Computed values

crystal; case; method; remark; reverse activation barrier from the separately adsorbed products [eV]
Mo(C6H6)* decomposition to Mo* + C6H6* on Mo(321) in the presence of 16.2 preadsorbed O per nm²; 1.11 nm² cell; optB88-vdW//rev-vdW-DF2; "the same calculation in rev-vdW-DF2 missed its lab check on clean surfaces' barriers; the surface itself rearranges; the layer rearranges into a higher form than its reference, and a lower one may exist; a lower path may have been missed; only an estimate, as no saddle converged; the top lies below the separated reactants or products"; -0.15